First-principles data

- NbCuCs$_2$S$_4$ [Fddd]: r²SCAN formation energy -1.31 eV/atom
- SnZn$_{16}$Si$_{16}$Sb$_{31}$ [C2]: HSEsol formation energy -0.01 eV/atom
- Al$_5$Ba$_3$ [P6$_3$/mmc]: r²SCAN formation energy -0.29 eV/atom
- Ga$_8$ZnMg$_{15}$P$_8$N$_{32}$ [P1]: r2SCANh formation energy -0.97 eV/atom
- CdSbP [Pna21]: r2SCAN+rVV10 formation energy -0.03 eV/atom
- titanium oxide sulfate (TiO(SO$_4$)) [P2$_1$2$_1$2$_1$]: r²SCAN formation energy -2.22 eV/atom [observed: TiO(SO4) (phase not stated): formation enthalpy = -1637 kJ/mol (298 K)]
- Hf$_5$O$_2$N$_5$ [C2/m]: r²SCAN formation energy -2.35 eV/atom
- ZrTi2Co3 [P-3m1]: r²SCAN formation energy -0.34 eV/atom